First-principles data

Ca₆In₂O (Fm-3m) was studied in SevenNet-0 (machine-learned potential), where its aggregate compressional wave velocity V_P equals 4.037 km s⁻¹, its transverse elastic wave velocity in the polycrystal equals 2.165 km s⁻¹ and its θ_D from the mean sound velocity equals 235.7 K.
Within PBEsol, LaLi₅ (F-43m) is found to have an aggregate compressional wave velocity V_P of 3.842 km s⁻¹, a transverse elastic wave velocity in the polycrystal of 2.161 km s⁻¹ and a θ_D from the mean sound velocity of 253.5 K.
Within PET-OMat-S (machine-learned potential), Ta12NiRh3 (Fm-3) is found to have an aggregate compressional wave velocity V_P of 4.499 km s⁻¹, a transverse elastic wave velocity in the polycrystal of 2.318 km s⁻¹ and a θ_D from the mean sound velocity of 300.4 K.
TiCoCuZn (F-43m) was studied in GAM (remark: doubtful), where its aggregate compressional wave velocity V_P equals 5.060 km s⁻¹, its transverse elastic wave velocity in the polycrystal equals 2.758 km s⁻¹ and its θ_D from the mean sound velocity equals 386.0 K.
Within PBEsol, Rb₄IrS₄ (C2/m) (remark: not the ground state) is found to have an aggregate compressional wave velocity V_P of 2.821 km s⁻¹, a transverse elastic wave velocity in the polycrystal of 1.513 km s⁻¹ and a θ_D from the mean sound velocity of 160.0 K.
Ba₂WGaO₆ (Fm-3m) was studied in PET-MAD-S 1.6 (machine-learned potential), where its aggregate compressional wave velocity V_P equals 5.940 km s⁻¹, its transverse elastic wave velocity in the polycrystal equals 3.429 km s⁻¹ and its θ_D from the mean sound velocity equals 483.3 K.
MnB₂ (P6/mmm) was studied in PBEsol (remark: not the ground state), where its aggregate compressional wave velocity V_P equals 9.581 km s⁻¹, its transverse elastic wave velocity in the polycrystal equals 5.666 km s⁻¹ and its θ_D from the mean sound velocity equals 961.5 K. Measurements on MnB2 (P6/mmm) find a Debye temperature of 630 K (calorimetric, low temperature, acoustic modes only convention, low-temperature heat capacity).
Within PBEsol, TiMo₁₅ (Pm-3m) is found to have an aggregate compressional wave velocity V_P of 6.597 km s⁻¹, a transverse elastic wave velocity in the polycrystal of 3.528 km s⁻¹ and a θ_D from the mean sound velocity of 472.8 K.